Simulation summary

amorphous InGaZnO4, O atom (bonded to 3 In; to 2 In and 1 Zn without the defect; 2.23 Å from the defect) at an O vacancy holding one H (charge +1; as H on metal; the missing O was bonded to 3 In; nearest metals In at 2.0 Å, In at 2.1 Å, In at 2.3 Å, Zn at 3.1 Å and In at 3.1 Å) | HSE06 on r2SCAN geometries (remark: such values missed their lab check; a learned potential made the glass) | ¹⁷O NMR quadrupolar coupling parameter C_Q: 5.64 MHz